Calculated properties

ZnTe (space group F-43m) by DFT-r2SCAN (remark: on a k-mesh that may miss the band edges) => calculated bandgap 1.78 eV [measured: band gap = 2.26 eV (cubic, 300 K)]
cubic AlN (aluminium nitride) (space group F4̄3m), in tension along [100], other stresses relaxed by DFT-r2SCAN (remark: on a k-mesh that may miss the band edges; past the first instability in r2SCAN) => calculated E_gap (tensile strain = 37.5%) 0.00 eV, calculated E_gap (tensile strain = 40%) 0.00 eV, calculated E_gap (tensile strain = 42.5%) 0.00 eV, calculated E_gap (tensile strain = 45%) 0.00 eV, calculated E_gap (tensile strain = 47.5%) 0.00 eV, calculated E_gap (tensile strain = 50%) 0.00 eV